{"compound": "Ca + Ru system (two neutral atoms in free space)", "system": "lowest-energy spin-unrestricted solution found", "method": "scalar-relativistic r2SCAN", "twice the total spin projection (2S_z) at 0.6 Å": 0.00, "twice the total spin projection (2S_z) at 0.7 Å": 0.00, "twice the total spin projection (2S_z) at 0.8 Å": 0.00, "twice the total spin projection (2S_z) at 0.9 Å": 0.00, "twice the total spin projection (2S_z) at 1 Å": 0.00, "twice the total spin projection (2S_z) at 1.1 Å": 0.00}
{"compound": "Mn + Kr system (two neutral atoms in free space)", "system": "lowest-energy spin-unrestricted solution found", "method": "scalar-relativistic LDA", "remark": "unlike r2SCAN's", "twice the total spin projection (2S_z) at 1.6 Å": 3}
{"compound": "S + Ru system (two neutral atoms in free space)", "system": "lowest-energy spin-unrestricted solution found", "method": "scalar-relativistic Hartree-Fock", "remark": "unlike r2SCAN's", "twice the total spin projection (2S_z) at 0.6 Å": 2, "twice the total spin projection (2S_z) at 0.7 Å": 2, "twice the total spin projection (2S_z) at 1.3 Å": 4, "twice the total spin projection (2S_z) at 1.4 Å": 4, "twice the total spin projection (2S_z) at 1.5 Å": 4}
{"compound": "Se + La system (two neutral atoms in free space)", "system": "lowest-energy spin-unrestricted solution found", "method": "scalar-relativistic r2SCAN", "remark": "spin-contaminated, so the true ground state's may differ", "twice the total spin projection (2S_z) at 1.5 Å": 1, "twice the total spin projection (2S_z) at 1.6 Å": 1}
{"compound": "an isolated pair of neutral Nb and Au atoms", "system": "lowest electronic state found, spin-unrestricted", "method": "scalar-relativistic ωB97M-V", "remark": "unlike r2SCAN's", "twice the total spin projection (2S_z) at 0.8 Å": 2}
{"compound": "Ca + Sn system (two neutral atoms in free space)", "system": "lowest-energy spin-unrestricted solution found", "method": "scalar-relativistic Hartree-Fock", "remark": "unlike r2SCAN's", "twice the total spin projection (2S_z) at 0.9 Å": 2, "twice the total spin projection (2S_z) at 1.8 Å": 2}
{"compound": "Br + Rh system (two neutral atoms in free space)", "system": "lowest-energy spin-unrestricted solution found", "method": "scalar-relativistic PBE0", "remark": "the basis may hold a barely bound electron too tightly; unlike r2SCAN's", "twice the total spin projection (2S_z) at 0.35 Å": 2, "twice the total spin projection (2S_z) at 0.4 Å": 0.00}
{"compound": "Se + Ru system (two neutral atoms in free space)", "system": "lowest-energy spin-unrestricted solution found", "method": "scalar-relativistic LDA", "remark": "unlike r2SCAN's", "twice the total spin projection (2S_z) at 0.3 Å": 0.00, "twice the total spin projection (2S_z) at 1.2 Å": 0.00, "twice the total spin projection (2S_z) at 1.8 Å": 0.00}